{"formula": "gas-phase dissociative ionization e⁻ + AlMe2(NHtBu) → AlMe(NHtBu)⁺ + CH3 + 2 e⁻", "xc": "CCSD(T)//ωB97X-D3(BJ)", "remark": "not checked against measurements", "0 K thermochemical threshold energy [eV]": 9.45}
{"formula": "gas-phase ion-pair formation e⁻ + Mg(NEt2)(OH) → Mg(OH)⁻ + NEt2⁺ (rearranged) + e⁻", "xc": "CCSD(T)//ωB97X-D3(BJ)", "remark": "not checked against measurements", "0 K thermochemical threshold energy [eV]": 7.05}